First-principles data

Task: estimate the PBEsol result for the Pt-Cu-Al compound Pt$_{2}$CuAl in P4/mmm.
Answer: enthalpy of formation -0.71 eV per atom

Task: estimate the PBEsol result for SrV2O6 in C2/m.
Answer: enthalpy of formation -2.65 eV per atom

Task: estimate the mBEEF result for calcium zinc germanide (CaZn$_{3}$Ge) in I4mm (remark: doubtful: it includes the strain energy of another functional's geometry).
Answer: enthalpy of formation -0.35 eV per atom

Q: What does r2SCAN+D3(BJ) give for BiInSe3 in R3m?
A: The enthalpy of formation is -0.56 eV per atom.

Q: What does RPA@PBEsol give for TiW$_{2}$CN$_{2}$ in P3m1 (remark: doubtful: it includes the strain energy of another functional's geometry)?
A: The enthalpy of formation is -0.56 eV per atom.

Q: What does LDA give for Cd$_{3}$Zn$_{2}$S$_{3}$Se$_{2}$ in R3m?
A: The enthalpy of formation is -0.68 eV per atom.

Q: What does r2SCAN+D3(BJ)-ATM give for CaBiO3 in R3?
A: The enthalpy of formation is -2.06 eV per atom.

In experiments on GaSb (F-43m), the formation enthalpy is -41.8 kJ/mol (298 K).
Task: estimate the HSE06 result for wurtzite gallium antimonide in P6$_{3}$mc (remark: doubtful: it includes the strain energy of another functional's geometry).
Answer: enthalpy of formation -0.24 eV per atom

Task: estimate the SevenNet-0 (machine-learned potential) result for titanium germanide (TiGe) in P6$_{3}$/mmc.
Answer: enthalpy of formation -0.56 eV per atom

Q: What does LDA give for Ga$_{8}$P$_{7}$As in R3m (remark: doubtful: it includes the strain energy of another functional's geometry)?
A: The enthalpy of formation is -0.39 eV per atom.

Q: What does PBEsol give for CaCd$_{2}$GeSi in I4mm?
A: The enthalpy of formation is -0.23 eV per atom.

Task: estimate the LDA result for the Ti-Re compound Ti$_{5}$Re$_{3}$ in P4/mmm.
Answer: enthalpy of formation -0.34 eV per atom

Task: estimate the r²SCAN result for MgPdAgIn in F-43m.
Answer: enthalpy of formation -0.43 eV per atom

Q: What does PET-OMat-S (machine-learned potential) give for the Sc-Ni-Ga compound Sc$_{2}$Ni$_{2}$Ga in Immm?
A: The enthalpy of formation is -0.60 eV per atom.

Task: estimate the HSE06 result for MgB2GeO6 in R-3 (remark: doubtful: it includes the strain energy of another functional's geometry).
Answer: enthalpy of formation -2.41 eV per atom

Q: What does PBEsol give for Zr2Ta3Al in Cmmm?
A: The enthalpy of formation is 0.00 eV per atom.

Task: estimate the PBEsol result for magnesium silver arsenide (MgAgAs) in P4/nmm.
Answer: enthalpy of formation -0.30 eV per atom

Task: estimate the HSE06 result for Ca$_{3}$La$_{3}$As$_{2}$PS$_{3}$ in Cm.
Answer: enthalpy of formation -1.98 eV per atom

Q: What does HSE06 give for the La-Cu-Zn-Al compound LaCuZnAl$_{2}$ in I$\bar{4}$m2?
A: The enthalpy of formation is -0.43 eV per atom.

Q: What does HSE06 give for Sc3Ru2Al in P4/mmm?
A: The enthalpy of formation is -0.75 eV per atom.

Q: What does MACE-MPA-0 (machine-learned potential) give for HgMgZn$_{2}$SeTe$_{3}$ in Pm?
A: The enthalpy of formation is -0.53 eV per atom.

Task: estimate the MACE-MPA-0 (machine-learned potential) result for LaY$_{2}$NO$_{2}$ in P$\bar{3}$m1.
Answer: enthalpy of formation -2.60 eV per atom

Q: What does BEEF-vdW give for niobium gallium silicide (Nb$_{4}$GaSi) in I422?
A: The enthalpy of formation is -0.41 eV per atom.

Q: What does HSE06 give for In$_{3}$AsSb$_{2}$ in I$\bar{4}$m2?
A: The enthalpy of formation is -0.25 eV per atom.

Task: estimate the r²SCAN result for the Cd-La-Au-Ga compound CdLaAuGa in F$\bar{4}$3m.
Answer: enthalpy of formation -0.57 eV per atom

Task: estimate the r²SCAN result for SrGeF6 in Fm-3m.
Answer: enthalpy of formation -3.30 eV per atom

Task: estimate the SevenNet-l3i5 (machine-learned potential) result for AlInSi$_{2}$O$_{7}$ in C2.
Answer: enthalpy of formation -2.54 eV per atom

Task: estimate the HSE06 result for the Ti-Fe compound Ti$_{4}$Fe in I4/m.
Answer: enthalpy of formation 0.06 eV per atom

Q: What does AM05 give for Cd$_{4}$MgZnSe$_{5}$Te in Cm (remark: doubtful: it includes the strain energy of another functional's geometry)?
A: The enthalpy of formation is -0.62 eV per atom.

Task: estimate the HSE06 result for Li$_{2}$MgC$_{2}$O$_{6}$ in R$\bar{3}$m.
Answer: enthalpy of formation -1.92 eV per atom

Task: estimate the PBEsol result for the Zr-Fe-Rh-Ga compound ZrFeRhGa in F$\bar{4}$3m.
Answer: enthalpy of formation -0.60 eV per atom

Q: What does PBEsol give for the Ca-Zr-Ag compound CaZr$_{2}$Ag$_{2}$ in I4/mmm?
A: The enthalpy of formation is 0.05 eV per atom.